Simulation summary

Within SevenNet-0 (machine-learned potential), a neutral Al vacancy in alpha-NaAlO2 in R-3m (under +1.2% of biaxial strain in the (0001) plane (on the ordered crystal's own axes), 28-atom cell, from the pure elements) is found to have a formation energy E_f of 11.37 eV.